First-principles data

Q: What does r²SCAN+rVV10 give for a single Co adatom on Co(0001) with Ti in a quarter of its top layer (remark: this method missed its lab check on metal adatoms; the added element's arrangement is assumed)?
A: The adatom binding energy relative to the free atom (negative = bound) is -4.503 eV.

Task: estimate the BEEF-vdW on rescaled rev-vdW-DF2 geometries result for Br in place of one Pt atom 4.6 Å below the Pt(111) surface (remark: the same calculation in rev-vdW-DF2 missed its lab check on pure metals).
Answer: substitution energy of Br for Pt (Br referenced to gas-phase HBr minus ½ H2, Pt to solid Pt) 3.00 eV

Q: What does r²SCAN+rVV10 give for an unsupported (111) nanosheet of 5 cation layers taken from the cubic P-43m polymorph of HfO2 (with 1 HF taken up on each face per 44 Å² cell) (remark: not checked against measurements; the film left that phase as it relaxed, and what it became depends on the search)?
A: The mean cation–anion bond length in cation layer 1 (numbered from the surface, average of the two faces) is 2.115 Å, the mean cation–anion bond length in cation layer 2 (numbered from the surface, average of the two faces) is 2.145 Å and the mean cation–anion bond length in cation layer 3 (numbered from the surface, average of the two faces) is 2.147 Å.

Task: estimate the PBE0-D3(BJ)//ωB97X-D3(BJ) result for gaseous V(OiPr)2⁻ (triplet, anion of: diisopropoxovanadium) (remark: the singlet is spin-contaminated, so the true gap is probably about twice this).
Answer: electronic energy of the singlet state with respect to the triplet state 0.38 eV

Q: What does DFT-PBEsol give for Al2MgSi2 in P-3m1, no. 164 (r2SCAN structure)?
A: The ⟨vF⟩ is 5.65 ×10⁵ m/s.

Task: estimate the rev-vdW-DF2//r²SCAN+rVV10 result for O3 adsorbed on amorphous Al2O3 with 7.2 F per nm² (coverage 0.90 per nm², intact) (remark: not checked against measurements; the gap nearly closes, so it's sensitive to the cell and method; one small patch, and a learned potential made the glass; the surface is metastable, as it has a lower form).
Answer: adsorption energy, defined as E(adsorbate/surface) − E(surface) − E(free adsorbate) -0.65 eV

Q: What does r²SCAN with HSE06 band edges give for Cr substituting for Sc in Al7ScN8 in Cm, no. 8 (an ordered alloy) (remark: less sure for a partly filled d or f shell; the host's gap may be too narrow; this method missed its lab check)?
A: The E(+2/+1) - E_VBM is 0.90 eV, the E_CBM - E(+2/+1) is 4.45 eV, the E(+1/0) - E_VBM is 3.17 eV, the E_CBM - E(+1/0) is 2.18 eV, the E(0/−1) - E_VBM is 4.13 eV and the E_CBM - E(0/−1) is 1.22 eV.

Task: estimate the HSE06 (partly with r²SCAN force constants) + T-matrix and Boltzmann transport result for Ru substituting for C in 4H-SiC in P63mc, no. 186 (4H polytype, quasi-cubic (k) C site, neutral, 1e20 defects/cm³) (remark: the same calculation in r2SCAN missed its lab check; from a small supercell, whose images affect the defect strongly; rough, as it relaxed to another structure than r2SCAN's; that move may be an artifact of one k-point).
Answer: mean phonon-defect scattering rate τ⁻¹ at 2 THz from the force-constant perturbation VK alone 0.19 ns⁻¹, mean phonon-defect scattering rate τ⁻¹ at 3 THz from the force-constant perturbation VK alone 1.1 ns⁻¹, mean phonon-defect scattering rate τ⁻¹ at 4 THz from the force-constant perturbation VK alone 6.6 ns⁻¹, mean phonon-defect scattering rate τ⁻¹ at 6 THz from the force-constant perturbation VK alone 72 ns⁻¹, mean phonon-defect scattering rate τ⁻¹ at 8 THz from the force-constant perturbation VK alone 130 ns⁻¹ and mean phonon-defect scattering rate τ⁻¹ at 12 THz from the force-constant perturbation VK alone 140 ns⁻¹

Q: What does DFT-r2SCAN give for Al at the Σ19 symmetric tilt grain boundary of bcc Mo with boundary plane (116) and tilt axis [1-10] (one solute atom per 0.61 nm²) (remark: not checked against measurements)?
A: The free-surface segregation energy, ΔE_seg^FS, relative to substitutional solute in bulk Mo, with the solute where cleavage leaves it (negative = segregation favored) is -1.18 eV.

Task: estimate the ωB97M-V//ωB97X-D3(BJ) result for gaseous Zr(SH) (name: (sulfanyl)zirconium) (remark: a ground state's spin is unsure; the neutral has a lower form).
Answer: energy change of the cation on relaxation from the neutral geometry -0.10 eV

Task: estimate the HSE06 ΔSCF result for a Hf atom (bonded to 6 O at 1.88 to 2.73 Å; 2.6 Å from the defect's centre; 0.7 Å into the monoclinic HfO2 from the interface) at an O vacancy (charge +2; 2.6 Å into the monoclinic HfO2 from the interface) in a stack of monoclinic HfO2(001)/amorphous SiO2 stack (remark: atoms' shifts narrowly missed their lab check; one small model of the interface; the frozen core made Hf's shifts 21% too large in test molecules).
Answer: Hf 4f BE shift vs. the mean BE inside defect-free m-HfO2 0.50 eV

Q: What does PBE0-D3(BJ) give for the gas-phase reaction Mg(tBu)Cl → MgCl + tBu?
A: The r(Mg-C), leaving ligand, reactant geometry is 2.111 Å, the Σ(Wiberg-Mayer bond orders) to the leaving ligand is 0.53, the k_rel (relaxed force constant) of the bond undergoing dissociation is 142 N/m, the Bader charge of the leaving ligand in the reactant is -0.70 e and the electronic dissociation energy to unrelaxed fragments is 228 kJ/mol.

Q: What does DFT-r2SCAN give for a Zn atom (bonded to 4 O at 1.93 to 2.20 Å) in amorphous Ga-Zn oxide (Ga:Zn = 1:2) (defect-free, quenched sample 2) (remark: such values missed their lab check; a learned potential made the glass)?
A: The electric quadrupole interaction constant C_Q(⁶⁷Zn) is 29.9 MHz and the asymmetry ηQ of the quadrupole coupling tensor is 0.60.

Task: estimate the transition-state theory on r²SCAN+rVV10 result for the reaction CHO2* + H* → HCOOH at a full inhibitor layer of HCOOH (bound by HCOOH + NH2* → CHO2* + NH3; 4.3 per nm²) on amorphous Si3N4 with 4.3 NH2 and 4.3 NH per nm² (1.16 nm² cell) (remark: this method missed its lab check on layers' densities and losses; its edge-sharing tetrahedra may be unusually reactive; no saddle was found; one patch of a glass that a learned potential made; the loss may only thin the layer; the slab has a lower form; with estimated vibrations).
Answer: base-10 logarithm of the per-site net rate in s⁻¹ at 150 °C, assuming no competing reactions -39.8, base-10 logarithm of the per-site net rate in s⁻¹ at 250 °C, assuming no competing reactions -29.0, base-10 logarithm of the per-site net rate in s⁻¹ at 350 °C, assuming no competing reactions -21.7 and base-10 logarithm of the per-site net rate in s⁻¹ at 450 °C, assuming no competing reactions -16.4

Q: What does r²SCAN+rVV10 give for the reaction Si-O + H2O → Si-OH + H-O of one molecule with one Si-O bond in low-k organosilicate glass (SiCOH) with a 2:3 CH3:Si ratio (Si27C18O45H54 supercell) (at one 1.63 Å bond picked as typical, with the attacked Si bonded to 3 O and 1 C, and the leaving O to 2 Si at an angle of 145° to the bond, with the molecule beside it, before it reacts) (remark: the glass is a bond-switching model)?
A: The d(Si–O) between the attacked and leaving atoms is 1.63 Å, the distance of the molecule's oxygen atom from the attacked silicon atom is 3.78 Å, the distance between the O of the molecule and the transferred H is 0.97 Å and the distance between the leaving-group oxygen and the transferring hydrogen is 3.40 Å.

Q: What does LAK on r²SCAN geometries give for an O atom (bonded to 1 In, 1 Ga and 1 Zn; 3.96 Å from the defect) at interstitial H (charge +1; as a hydroxyl; nearest metals In at 2.5 Å, Ga at 2.6 Å, Ga at 2.7 Å, Zn at 2.7 Å and In at 3.0 Å) in amorphous InGaZnO4 (remark: such values missed their lab check; a learned potential made the glass)?
A: The ¹⁷O QCC (C_Q) is 4.11 MHz.

Q: What does transition-state theory on rev-vdW-DF2//r²SCAN+rVV10 give for the reaction [C5H14NSi]* + Ta(NMe2)5 → NMe2* + [C5H14NSi]Ta(NMe2)4* (Ta(NMe2)5 = pentakis(dimethylamido)tantalum) at a full inhibitor layer of (dimethylamino)trimethylsilane (bound by SiMe3(NMe2) → SiC5H14N* + ½ H2; 2.0 per nm²) on bare W(110) (1.48 nm² cell, gas at 10 Pa) (remark: not checked against measurements; from a constrained structure, not a true saddle; the final products' energy is unknown; with estimated vibrations)?
A: The base-10 logarithm of the per-site net rate in s⁻¹ at 150 °C, assuming no competing reactions is -54.3, the base-10 logarithm of the per-site net rate in s⁻¹ at 250 °C, assuming no competing reactions is -45.1 and the base-10 logarithm of the per-site net rate in s⁻¹ at 350 °C, assuming no competing reactions is -38.8.

Q: What does RPBE//rev-vdW-DF2 give for the reaction CH2CHCHCH2* → CH2CHCCH2* + H* on Rh(111) (remark: not checked against measurements)?
A: The energy of reaction with all species adsorbed separately is 0.10 eV.

Q: What does RPBE//rev-vdW-DF2 give for I atom transfer from adsorbed SiIOCH3 to the Si-terminated NbSi2(10-12) surface, leaving SiOCH3* (remark: the surface itself rearranges; the top lies below the separated reactants or products)?
A: The energy barrier for the surface reaction from the adsorbed initial state is -0.08 eV.

Task: estimate the harmonic transition-state theory on RPBE//rev-vdW-DF2 result for CH2C(O)CHC(C)O* → CH2C(O)CHCO* + C* on Ru(0001).
Answer: log10 of the forward rate constant in s⁻¹ at 200 °C 7.5, log10 of the forward rate constant in s⁻¹ at 300 °C 8.6, log10 of the forward rate constant in s⁻¹ at 400 °C 9.4 and log10 of the reverse reaction rate per site in s⁻¹ at unit coverages and 300 °C 3.7

Task: estimate the transition-state theory on ωB97M-V//r²SCAN+rVV10 result for the reaction O-H* + MoO2Cl2 → O-MoO2Cl* + HCl at a full inhibitor layer of butylphosphonic acid (bound by BuPO3H2 + OH* → PC4H10O3* + H2O; 3.4 per nm²), less one molecule per cell, on amorphous MoO3 with 4.1 OH per nm² (a model of molybdenum's native oxide) (1.46 nm² cell, gas at 10 Pa) (remark: not checked against measurements; from a constrained structure, not a true saddle; one patch of a glass that a learned potential made; the products lie above the transition state; the reference layer relaxed to a lower form; with estimated vibrations).
Answer: base-10 logarithm of the per-site net rate in s⁻¹ at 250 °C, assuming no competing reactions -1.1, base-10 logarithm of the per-site net rate in s⁻¹ at 400 °C, assuming no competing reactions -1.1 and base-10 logarithm of the per-site net rate in s⁻¹ at 550 °C, assuming no competing reactions -1.1

Task: estimate the PBEsol on r²SCAN geometries result for Cu diffusion via vacancies in Ti2N in P42/mnm, no. 136 (on Ti's site, paired with a vacancy of Ti, rich limits set by the pure elements or spontaneous vacancies, ignoring other compounds) (remark: the same calculation in r2SCAN missed its lab check; diffusion in real samples may be far faster).
Answer: Ea for diffusion, equilibrium cv, Ti-rich 6.00 eV and Ea for diffusion, equilibrium cv, N-rich 3.79 eV

Q: What does r²SCAN+rVV10 give for a free-standing (100) slab of monoclinic (P21/c) ZrO2 with 6 cation layers (with 1 × (O added as a peroxide) on each face per 28 Å² cell) (remark: not checked against measurements)?
A: The interlayer relaxation between cation layers 1 and 2 relative to the bulk (numbered from the surface, averaged over both faces) is -1.4 %, the interlayer relaxation between cation layers 2 and 3 relative to the bulk (numbered from the surface, averaged over both faces) is 0.3 % and the interlayer relaxation between cation layers 3 and 4 relative to the bulk (numbered from the surface, averaged over both faces) is -0.1 %.

Q: What does DFT-r2SCAN give for C substituting for Ga in α-Ga2O3?
A: The QTAIM charge of the C atom with the defect in the +1 charge state is 2.34 e.